At the HSE06 on r²SCAN geometries level, an O atom (bonded to 2 In and 1 Ga; 2.90 Å from the defect) at an O vacancy holding two H (charge 0; as two H on metals; the missing O was bonded to 1 In and 2 Ga; nearest metals Ga at 2.1 Å, In at 2.1 Å, Ga at 2.4 Å, Ga at 3.2 Å and In at 3.7 Å) in amorphous In-Ga-Zn oxide (In:Ga:Zn = 3:2:1) (remark: such values missed their lab check; a learned potential made the glass) shows a C_Q (e²qQ/h) of ¹⁷O of 4.06 MHz.
According to r²SCAN, an O atom (bonded to 3 In and 1 Ga; 3.23 Å from the defect) at an O vacancy holding one H (charge +1; as H on metal; the missing O was bonded to 2 In and 2 Ga; nearest metals Ga at 1.8 Å, In at 2.2 Å, Ga at 2.3 Å, In at 2.4 Å and Ga at 3.4 Å) in a-In-Ga-O (cation ratio In:Ga = 2:1) (remark: not checked against measurements; a learned potential made the glass; the structure isn't a minimum in HSE06; without the cell's charged background, about 0.2 eV higher per unit of positive charge; with the core hole its sign may differ) has an O 1s binding energy shift in the initial-state approximation, relative to the O mean in the pristine film of 0.18 eV and a defect-induced initial-state shift in the O 1s binding energy of the same atom of 0.10 eV.
At the r²SCAN+rVV10 + transition-state theory with a kT/h prefactor level, an O vacancy near the interface of HfO2/SiO2 on Si0.75Ge0.25(001) strained to Si (0.7 Å into the amorphous SiO2 from interface 1, the upper (001) face of Si0.75Ge0.25 against SiO2, total charge 0, reaction: Si-Si + HF → Si-F + H-Si) (remark: one path at one site in one model; the products have a lower arrangement; not checked against measurements) shows a zero-point-corrected log10 of the reverse reaction rate in s⁻¹ at 125 °C of -20.2 and a zero-point-corrected log10 of the reverse reaction rate in s⁻¹ at 400 °C of -6.5.
According to rev-vdW-DF2, CH3CH2OH* → CH3CH2O* + H* on Cp-precovered Rh(111) (1.9 Cp/nm²) (1.57 nm² cell) has a TS O···H distance (bond cleavage) of 1.51 Å, a ν_imag of the transition state (magnitude, slab frozen) of 613 1/cm, a transition-state net Bader charge of the adsorbate of -0.33 e and a zero-point vibrational energy correction to the forward reaction barrier of -0.22 eV.